Calculated properties

According to DFT-HSE06, BaSrZnSb2 (space group Cmc21) (remark: without LO-TO splitting) has a top zone-centre optical mode of 158 cm-1. At the DFT-r2SCAN level, chalcopyrite AgAlSe2 (space group I-42d) (0.5 GPa) (remark: without LO-TO splitting) shows a top zone-centre optical mode of 364 cm-1. At the DFT-PBEsol level, Al2Se3 (space group Cc) ((001) in-plane biaxial strain of -2%) (remark: without LO-TO splitting) shows a top zone-centre optical mode of 422 cm-1. At the DFT-r2SCAN level, ordered Ga0.2Al0.8P (space group I-4) (remark: without LO-TO splitting) shows a top zone-centre optical mode of 441 cm-1. According to DFT (LDA), ZnNbF6 (space group P312) ((0001) in-plane biaxial strain of +2.4%) (remark: without LO-TO splitting) has a top zone-centre optical mode of 624 cm-1. According to MACE-MPA-0 (machine-learned potential), Ti2W2GeSi (space group P4mm) (remark: without LO-TO splitting) has a top zone-centre optical mode of 366 cm-1. According to DFT-PBEsol, Mg2ScCu (space group P4mm) (remark: without LO-TO splitting) has a top zone-centre optical mode of 244 cm-1. According to DFT-PBEsol, Na2MgC2O6 (space group R-3m) (remark: without LO-TO splitting) has a top zone-centre optical mode of 1465 cm-1. According to DFT-PBEsol, Sr2MgN6C6O6 (space group R-3) (remark: without LO-TO splitting) has a top zone-centre optical mode of 1555 cm-1. At the DFT (LDA) level, VRu2Zn (space group P4/mmm) (ε_[110] = -1.5%, uniaxial) (remark: doubtful: the differences between the cells may be largely numerical noise or rounding; without LO-TO splitting) shows a top zone-centre optical mode of 259 cm-1. According to DFT-r2SCAN, ordered Ga0.75Al0.25N (space group R3m) (uniaxially strained by +1.6% along [11-20], zero transverse strain) (remark: without LO-TO splitting) has a top zone-centre optical mode of 775 cm-1. At the DFT-r2SCAN level, InO (space group Immm) (remark: without LO-TO splitting) shows a top zone-centre optical mode of 529 cm-1.